DFT results

At the rev-vdW-DF2 level, AlFI* → AlF* + I* on the Al-terminated Ni2Al3(10-11) surface (remark: this method puts whole depositions too far uphill) shows a reaction energy (each species adsorbed separately) of -0.54 eV.
According to r²SCAN+rVV10//rev-vdW-DF2, H loss from cyclo[CCHCHCHCH]* to the surface, giving cyclo[CCCHCHCH]* + H*, on Rh(100) (remark: not checked against measurements) has a reaction energy (each species adsorbed separately) of 0.03 eV.